Simulation summary

La2Ag2O5 (space group C2/m), at 4 GPa by HSE12s → computed band gap E<sub>g</sub> 0.0 eV
NbMo<sub>2</sub>Al (space group Ama2), on the lattice of WMo2Al by DFT (PBEsol) → computed band gap E<sub>g</sub> 0.0 eV
MgCd<sub>2</sub>Se<sub>2</sub>Te (space group Cm) by GW (G0W0 from PBEsol) → computed band gap E<sub>g</sub> 1.8 eV
Y2ZnSb (space group Amm2) by hybrid DFT (HSE06) → computed band gap E<sub>g</sub> 0.0 eV
LN-type zinc metastannate by hybrid DFT (HSE06) → computed band gap E<sub>g</sub> 3.1 eV; vs expt.: band gap 3.4 eV
Rb<sub>2</sub>NaScCl<sub>6</sub> (space group Fm-3m) by evGW0@r2SCAN → computed band gap E<sub>g</sub> 8.1 eV
Sc<sub>5</sub>GaN<sub>6</sub> (space group Pmmm) by DFT (r2SCAN) → computed band gap E<sub>g</sub> 0.7 eV
ordered SrMg<sub>0.5</sub>Zn<sub>0.5</sub> (space group P4/mmm), +2.25% shear strain between [100] and [001] by HISS → computed band gap E<sub>g</sub> 0.0 eV
ordered NiTe<sub>0.25</sub>S<sub>0.75</sub> (space group Pm), -0.75% uniaxial strain along [100] by hybrid DFT (HSE06) → computed band gap E<sub>g</sub> 0.0 eV
zinc-blende SiGe (space group F-43m), +3.6% uniaxial strain along [001] by DD-RSH-CAM → computed band gap E<sub>g</sub> 0.8 eV; vs expt.: Si0.5Ge0.5 (alloy, amorphous): optical gap 1.43 eV (film, hydrogenated a-Si,Ge:H, about 50 at.% Ge, magnetron sputtered, Tauc plot)
MoNb (space group Fd-3m), on the lattice of TaNb by DFT-LDA → computed band gap E<sub>g</sub> 0.0 eV
Pd<sub>2</sub>AgSn (space group Fm-3m) by r2SCAN+SOC → computed band gap E<sub>g</sub> 0.0 eV
Ti<sub>3</sub>Ta<sub>6</sub>Mo<sub>2</sub>W (space group Immm) by DFT-LDA → computed band gap E<sub>g</sub> 0.0 eV
SrPtGe<sub>3</sub> (space group I4mm) by HISS → computed band gap E<sub>g</sub> 0.0 eV; vs expt.: band gap 0 eV (BaNiSn3 type, a metal, no gap)
barium hexafluorohafnate (space group R-3m) by DFT (r2SCAN) → computed band gap E<sub>g</sub> 7.8 eV
Ru<sub>2</sub>AlNi (space group Pmm2) by HSE12s+SOC → computed band gap E<sub>g</sub> 0.0 eV